Computed values

Formula & Space group & Case & Method & Remark & Result & observed \\
\hline
hexagonal LiBeSb & P6$_3$/mmc, No. 194 & - & PET-MAD-S 1.6 (machine-learned potential) & - & K$_0$ 41 GPa & - \\
HgZn3S2Se2 & Cm & +1.5% uniaxial strain along [100] & HSE06@PBE & - & computed band gap E$_g$ 1.33 eV & - \\
PdAuSn8 & C222 & -3% biaxial strain in the (100) plane & r2SCAN meta-GGA & - & lattice constant a 6.709 Å; cell length b 11.49 Å; lattice parameter c 6.263 Å; volumetric mass density 8.621 g/cm³; mean NN distance 2.802 Å; minimum first-shell distance around Pd 2.789 Å & - \\
trigonal ZrTiS$_2$Se$_2$ & P3m1, No. 156 & - & HSE06 hybrid DFT & doubtful: the step to a band edge, which was taken from another method's bands, may not hold here & computed band gap E$_g$ 0.50 eV & - \\
orthorhombic KScCuO$_3$ & Imm2, No. 44 & - & r2SCAN meta-GGA & - & average volume per atom 12.3 Å³ per atom & - \\
orthorhombic In$_4$ClBr$_3$ & Cmmm, No. 65 & - & DFT (PBE) & - & enthalpy of formation -0.72 eV/atom & - \\
tetragonal Fe$_7$PtPd$_6$ & P4/mmm, No. 123 & - & PW91 & - & electronic density of states near the Fermi level (within about 0.4 eV) 0.707 states/eV per atom; spin polarization near the Fermi level -61.85 %; maximum local spin moment 3.018 μB & - \\
monoclinic Si$_4$GeSn$_3$ & P2, No. 3 & -3% (001) biaxial strain & DFT (PBEsol) & - & electronic density of states near the Fermi level (within about 0.2 eV) 0.058 states/eV per atom & - \\
AgNi2Al3 & P2/m & - & PET-OMat-S (machine-learned potential) & - & Voigt–Reuss–Hill shear modulus 50.93 GPa; Hill Young's modulus E$_H$ 134.8 GPa; VRH Poisson's ratio 0.324; longitudinal wave speed c$_L$ in a polycrystal 5.619 km/s; S-wave velocity of the polycrystalline material 2.868 km/s; θ$_D$ from the mean sound velocity 399.9 K & - \\
tetragonal Sn$_3$HfTi$_2$O$_9$ & P4mm, No. 99 & - & DFT (PBE) & without LO-TO splitting & highest-frequency Γ mode without LO–TO splitting 878 cm-1 & - \\
rhombohedral SrAl$_2$ZrO$_6$ & R32, No. 155 & - & DFT (PBE) & - & average volume per atom 10.5 Å³ per atom & - \\
BaBi2Pb & P4/mmm & - & BLYP & - & elastic constant C$_{33}$ 46.67 GPa; elastic constant C$_{44}$ 13.97 GPa; VRH Poisson's ratio 0.372; longitudinal wave speed c$_L$ in a polycrystal 2.218 km/s; S-wave velocity of the polycrystalline material 1.003 km/s; θ$_D$ from the mean sound velocity 99.78 K & - \\
TiSi3O8 & Cmmm & - & DFT (PBEsol) & without LO-TO splitting & highest-frequency Γ mode without LO–TO splitting 895 cm-1 & - \\
monoclinic HfSn$_2$SiO$_8$ & C2/m, No. 12 & - & vdW-DF-C09 & doubtful: it includes the strain energy of another functional's geometry & enthalpy of formation -2.44 eV/atom & - \\
monoclinic TaNbO$_5$ & Pm, No. 6 & - & DFT (PBE) & doubtful & average electron effective mass 0.55 m_0 & - \\
In2GaPAs2 & Cm & +2% biaxial strain in the (001) plane, other dimensions held & DFT (PBE) & doubtful: the gap is so narrow that the bands may be crossed or inverted & computed band gap E$_g$ 0.04 eV & - \\
RuBr3 & P63/mcm & - & DFT-LDA & - & electronic density of states near the Fermi level (within about 0.2 eV) 0.655 states/eV per atom & - \\
rhombohedral K2Sn2O3 & R-3m & - & DFT (PBE) & - & lattice constant a 6.141 Å; lattice parameter c 14.44 Å; volumetric mass density 3.841 g/cm³; mean NN distance 2.346 Å & a = 6.001, c = 14.327 Å (rhombohedral, X-ray diffraction), density = 3.98 g/cm³ (rhombohedral) \\
tetragonal SrPbGe$_2$O$_6$ & P4/mmm, No. 123 & uniaxially strained by +0.75% along [001] & DFT (PBEsol) & - & average volume per atom 11.2 Å³ per atom & - \\
tetragonal Hf$_2$ZrC$_3$ & I4/mmm, No. 139 & - & WC & - & average volume per atom 12.5 Å³ per atom & - \\
BaPbS2 & R-3m & -3% uniaxial strain along [11-20] & PET-OMAD-S (machine-learned potential) & - & average volume per atom 28.6 Å³ per atom & - \\
diamond-structure Pb & - & - & DFT (PBEsol) & - & K$_0$ 31 GPa & Pb (Fm-3m): bulk modulus = 43 GPa (298 K, isothermal) \\
rhombohedral Fe$_4$CoNi$_2$ & R$\bar{3}$m, No. 166 & - & DFT (PBE) & - & magnetic moment per atom 1.98 μ_B/atom & - \\
Li2BiNbSe6 & P4/m & - & DFT (PBEsol) & - & electronic density of states near the Fermi level (within about 0.2 eV) 0.329 states/eV per atom & - \\